DFT results

[PBE] MgCl₂ (space group P3̄m1, trigonal): net magnetic moment μ = 0.00 Bohr magnetons per atom
[HSEsol] K₄HfS₄ (space group P4̄3m, cubic): net magnetic moment μ = 0.00 Bohr magnetons per atom
[r2SCAN] Th₂Pt₃Si₅ (space group Ibam, orthorhombic): net magnetic moment μ = 0.00 Bohr magnetons per atom
[r2SCAN] CaSm₃C (space group R3m, rhombohedral) (remark: 4f moments left out; the magnetic order is undecided): net magnetic moment μ = 0.20 Bohr magnetons per atom
[r²SCAN+D4] PH5Cl4 (space group C2/m): net magnetic moment μ = 0.00 Bohr magnetons per atom
[r2SCAN] TlSrPbTaO₆ (space group R3, rhombohedral): net magnetic moment μ = 0.00 Bohr magnetons per atom
[PBE] PbSe (space group R3̄, rhombohedral): net magnetic moment μ = 0.00 Bohr magnetons per atom
[r²SCAN+rVV10] Cs₂AgTaS₄ (space group F222, orthorhombic): net magnetic moment μ = 0.00 Bohr magnetons per atom